HSE06 ΔSCF on r2SCAN geometries gives Nb<sub>W</sub>-H<sub>i</sub> in 2H-tungsten(IV) selenide (2H polytype, at the measured lattice, charge 0, atom: W with 1 H at 1.89 Å and 6 Se at 2.52 to 2.56 Å, 1.9 Å from the defect) (remark: such values missed their lab check, which had only other elements) a core-level W 4f binding-energy shift (relative to the perfect crystal) of 0.33 eV.